DFT results

1. low-density a-InGaZnO<sub>4</sub> model with ρ = 5.53 g·cm⁻³, Zn atom (neighbours O at 1.92, 2.08, 2.11, 2.12 and 2.17 Å; nearest metal Ga at 2.90 Å; 2.27 Å from the defect) at interstitial H (charge +1; as a hydroxyl; nearest metals Zn at 2.3 Å, Zn at 2.4 Å, In at 2.5 Å, Ga at 2.7 Å and Ga at 3.4 Å): HSE06 ΔSCF on r2SCAN geometries (remark: not checked against measurements; a learned potential made the glass; without the cell's charged background, about 0.2 eV higher per unit of positive charge) core-level Zn 2p binding-energy shift (relative to its element's mean in the defect-free film) 0.18 eV